* Si vacancy defect near the (111) Si/SiO2 interface, 4.7 Å into Si from interface 2, 4-fold Si-coordinated site: HSE06 (remark: one site in one model; shallow levels aren't counted) thermodynamically stable charge state with the Fermi level at the Si valence band maximum 0.00 e, stable charge state at the Si CBM -1 e